Simulation summary

We ran HSE06@PBE on LaTaO4 (P-4m2) and found that its calculated direct band gap is 4.421 eV.

When In2MnFeO6 (P-6m2, hexagonal) (under biaxial strain of +3% in the (0001) plane) is calculated with PBEsol, the a-axis lattice constant is 3.450 Å, the lattice parameter c is 11.65 Å, the density ρ is 6.035 g/cm^3, the mean nearest-neighbour (NN) spacing is 1.999 Å, the minimum distance from Mn to its nearest neighbors is 1.883 Å and the longest Mn bond length in the first coordination shell is 1.992 Å.

We ran r²SCAN on Ba2SrTi3O9 (Amm2, orthorhombic) and found that its formation energy from the elements is -3.47 eV per atom.

We ran HSE06 on Pb3Zr2O7 (I4/mmm) and found that its calculated direct band gap is 3.053 eV.